| crystal | symmetry | case | method | result | expt. |
|---|---|---|---|---|---|
| AlGa2As2Sb | No. 1 | - | PBE | lattice parameter a 4.179 angstrom; lattice parameter b 7.227 angstrom; c-axis lattice parameter 11.02 angstrom | - |
| NiAl (nickel monoaluminide) | No. 166 | - | PBE | lattice parameter a 2.731 angstrom; c-axis lattice parameter 11.71 angstrom; crystallographic density D_x 5.642 g/cc; mean nearest-neighbour distance 2.509 angstrom; shortest interatomic distance d_min 2.509 angstrom | NiAl (Pm-3m): density 5.86 g/cm³ |
| Sc2GaAlO6 | R3 | Zn substituting for Ga, 1 in 4 | r2SCAN | lattice parameter a 5.109 angstrom; c-axis lattice parameter 13.77 angstrom; mean distance between the dopant and its 6 nearest neighbours 2.075 angstrom; ΔV/V (per-atom volumes) 0.434 % | - |
| manganese cobalt nitride (Mn2Co2N) | No. 65 | point defect H_N, site fraction 1/5 | PBEsol | lattice parameter a 5.620 angstrom; lattice parameter b 6.347 angstrom; c-axis lattice parameter 2.748 angstrom; mean distance between the dopant and its 6 nearest neighbours 1.873 angstrom; ΔV/V (per-atom volumes) -1.093 % | - |
| Li-Ru-Ga compound LiRuGa4 | No. 123 | - | PBE | lattice parameter a 4.412 angstrom; c-axis lattice parameter 5.391 angstrom | - |
| tantalum tungsten telluride (TaWTe4) | No. 187 | - | rev-vdW-DF2 | lattice parameter a 3.604 angstrom; c-axis lattice parameter 13.96 angstrom | - |
| CrO3 | Ama2 | Cl substituting for O (site 3 of 3), 1 in 24 | r²SCAN+rVV10 | lattice parameter a 5.761 angstrom; lattice parameter b 8.225 angstrom; c-axis lattice parameter 4.822 angstrom; mean distance between the dopant and its 2 nearest neighbours 2.230 angstrom; ΔV/V (per-atom volumes) 3.998 % | - |
| chalcopyrite copper aluminum selenide | - | - | PBE | lattice parameter a 5.647 angstrom; c-axis lattice parameter 11.16 angstrom; crystallographic density D_x 4.639 g/cc; mean nearest-neighbour distance 2.433 angstrom; average nearest-neighbor distance around Al (CN = 4) 2.430 angstrom | a = 5.6 Å (chalcopyrite, 300 K), density 4.7 g/cm³ (chalcopyrite) |
| InB2PAs2 | P3m1 | - | r2SCAN | lattice parameter a 3.620 angstrom; c-axis lattice parameter 9.175 angstrom | - |
| Ti-Ta-Al compound TiTaAl6 | No. 123 | - | PBE | lattice parameter a 3.844 angstrom; c-axis lattice parameter 8.616 angstrom | - |
| BaTiO3 (barium metatitanate) | No. 35 | point defect H_O (6-fold site), +2.4% biaxial strain in the (110) plane, 1/18 doping | PBE | lattice parameter a 5.592 angstrom; lattice parameter b 5.771 angstrom; c-axis lattice parameter 4.304 angstrom; mean distance between the dopant and its 2 nearest neighbours 2.187 angstrom; ΔV/V (per-atom volumes) 0.317 % | - |
| chromium gallium aluminum carbide (Cr4GaAlC2) | No. 187 | - | PBE | lattice parameter a 2.853 angstrom; c-axis lattice parameter 12.62 angstrom | - |